Calculated properties

We ran MEAM (force field) on B19 TiPt (ε_biax = +1% in the (100) plane) and found that its energy relative to the unstrained cell is 3.294 meV/atom and its mean in-plane stress, positive in tension is 3.263 GPa.
When Mo2Cr3C2 in C2/m (+1.2% strain applied along the [100] axis) is calculated with HSE06, the energy relative to the unstrained cell is 1.360 meV/atom and the uniaxial stress, positive in tension is 4.092 GPa.
We ran MACE-MPA-0 (machine-learned potential) on W4Ru2CoCu in Amm2 (-1% uniaxial strain along [001]) and found that its energy relative to the unstrained cell is 1.173 meV/atom and its uniaxial stress, positive in tension is -2.655 GPa.
When antiperovskite Ba3SnO in Pm-3m (+1.2% biaxial strain in the (110) plane) is calculated with r2SCAN, the energy relative to the unstrained cell is 2.295 meV/atom and the mean in-plane stress, positive in tension is 0.960 GPa.
When RbLiSe in P4/nmm (+2.4% strain applied along the [100] axis) is calculated with PBEsol, the energy relative to the unstrained cell is 1.696 meV/atom and the uniaxial stress, positive in tension is 0.905 GPa.
When CeY3Rh4P4 in C2 (+2% biaxial strain in the (001) plane) is calculated with r2SCAN, the energy relative to the unstrained cell is 9.350 meV/atom and the mean in-plane stress, positive in tension is 3.978 GPa.
When ordered AgTaSe2.5S0.5 in Cm (+2% strain applied along the [010] axis) is calculated with PET-OMAD-S (machine-learned potential), the energy relative to the unstrained cell is 2.742 meV/atom and the uniaxial stress, positive in tension is 2.163 GPa.
We ran SevenNet-0 (machine-learned potential) on monoclinic copper germanium sulfide (shear strain of +2.25% between the [001] and [010] directions) and found that its energy relative to the unstrained cell is 0.663 meV/atom and its shear stress is 0.503 GPa.
We ran rVV10 on CH7N7O4 in Pc (+1.5% biaxial strain in the (001) plane, other dimensions held) and found that its energy relative to the unstrained cell is 0.511 meV/atom and its mean in-plane stress, positive in tension is 0.561 GPa.
We ran rev-vdW-DF2 on Bi3SbSeTe5 in R3m (ε_biax = +2% in the (0001) plane) and found that its energy relative to the unstrained cell is 5.062 meV/atom and its mean in-plane stress, positive in tension is 1.199 GPa.
When Ba4Hf3S10 in I4/mmm (shear strain of +3.6% between the [100] and [001] directions) is calculated with MACE-MPA-0+D3(BJ) (machine-learned potential), the energy relative to the unstrained cell is 2.288 meV/atom and the shear stress is 0.812 GPa.
When Sc6Zr3SO2 in C2/m (shear strain of +6.75% between the [001] and [010] directions) is calculated with PET-OMAD-S (machine-learned potential), the energy relative to the unstrained cell is 10.05 meV/atom and the shear stress is 2.696 GPa.
We ran r2SCAN+D3(BJ) on a 2D sheet of ordered Sn0.5Ge0.5Bi2Se4 (in-plane strain: +4%, biaxial) and found that its energy relative to the unstrained cell is 20.36 meV/atom and its mean in-plane stress, positive in tension is 3.886 N/m.
When Ti7Mo6 in R-3m (+1.5% biaxial strain in the (0001) plane, other dimensions held) is calculated with MACE-MPA-0 (machine-learned potential), the energy relative to the unstrained cell is 8.264 meV/atom and the mean in-plane stress, positive in tension is 4.979 GPa.
We ran PBEsol+D3(BJ) on CuC2N3 in Cmcm (+3.6% shear strain between [001] and [100]) and found that its energy relative to the unstrained cell is 0.087 meV/atom and its shear stress is 0.076 GPa.
We ran r2SCAN on Cu2HgSnS4 in I-42m (-1.5% strain applied along the [100] axis) and found that its energy relative to the unstrained cell is 0.656 meV/atom and its uniaxial stress, positive in tension is -0.607 GPa.
When GaAl2As3 in P3m1 (ε_biax = +1.2% in the (0001) plane) is calculated with PET-OMat-S+D3(BJ) (machine-learned potential), the energy relative to the unstrained cell is 3.288 meV/atom and the mean in-plane stress, positive in tension is 1.863 GPa.
When ilmenite-type zinc metatitanate (ε_biax = +2% in the (0001) plane) is calculated with rigid-ion Morse (force field), the energy relative to the unstrained cell is 10.34 meV/atom and the mean in-plane stress, positive in tension is 7.765 GPa.
When Sc6S2OSe6 in Imm2 (-3.6% biaxial strain in the (001) plane) is calculated with r2SCAN, the energy relative to the unstrained cell is 7.866 meV/atom and the mean in-plane stress, positive in tension is -1.148 GPa.
When Ti3IrNi3Si5 in R3m (ε_biax = +2% in the (0001) plane) is calculated with PET-OMat-S (machine-learned potential), the energy relative to the unstrained cell is 6.959 meV/atom and the mean in-plane stress, positive in tension is 3.520 GPa.
When Cr2Co3Sn2 in R3m (+1% biaxial strain in the (0001) plane) is calculated with CHGNet 0.3.0 (machine-learned potential), the energy relative to the unstrained cell is 1.413 meV/atom and the mean in-plane stress, positive in tension is 1.447 GPa.
We ran MACE-MPA-0 (machine-learned potential) on Cu2ZnSi2 in C2/m (ε_biax = +2% in the (001) plane) and found that its energy relative to the unstrained cell is 4.572 meV/atom and its mean in-plane stress, positive in tension is 2.388 GPa.
We ran SevenNet-0 (machine-learned potential) on YRhH6 in R-3m (-1% strain applied along the [0001] axis) and found that its energy relative to the unstrained cell is 0.278 meV/atom and its uniaxial stress, positive in tension is -1.026 GPa.
When TaCo4Al5 in P4/mmm (ε_biax = -0.5% in the (001) plane) is calculated with MACE-MPA-0 (machine-learned potential), the energy relative to the unstrained cell is 0.571 meV/atom and the mean in-plane stress, positive in tension is -1.457 GPa.